First-principles data

DFT (PBE) run on AgPO3 (silver metaphosphate) (I-4, no. 82) finished: net magnetization = 0.00 μ_B/atom
a study of an altermagnet's splitting in HSE06 (with r2SCAN's k-mesh correction) run on CuCl2 (cupric chloride) (Pbca, no. 61) (remark: from a coarse k-mesh) finished: average altermagnetic splitting ⟨ΔE⟩ from HSE06 = 0.010 eV
r2SCAN meta-GGA run on V3CN (C2/m) finished: formation energy from the elements = -0.89 eV atom⁻¹
r2SCAN meta-GGA run on Ti4TaP5 (P-6m2) finished: bulk elastic modulus = 156 GPa